Computed values

Formula; System; Functional; Remark; Bader charge on the attacked Zn atom [e]; QTAIM charge of the leaving O atom [e]; Bader charge of the oxygen from the molecule [e]; Bader charge on the transferred H atom [e]
amorphous Zn2SiO4 network; reaction Zn-O + H2O → Zn-OH + H-O of one molecule with one Zn-O bond, at one 1.93 Å bond picked for a low transition state, with the attacked Zn bonded to 4 O, and the leaving O to 1 Si and 2 Zn at angles of 107° and 117° to the bond, at the transition state; r²SCAN+rVV10; "a learned potential made the glass; other bonds change too; the attacked bond doesn't fully break"; 1.35; -1.47; -1.31; 0.68